We ran DFT-PBEsol on Hf6NiGa2 (space group P-62m) (remark: without LO-TO splitting) and found that its highest phonon wavenumber at q = 0 (without LO–TO splitting) is 221 cm⁻¹. We ran DFT (LDA) on rhombohedral La2ZnPtO6 (space group R-3) and found that its calculated bandgap energy is 1.77 eV. We ran BLYP on cubic TiIrMgAl (space group F-43m) and found that its mean atomic volume is 15.7 Å^3/atom. We ran DFT-PBEsol on orthorhombic Au6CdAg (space group Cmmm) and found that its formation energy is -0.09 eV/atom.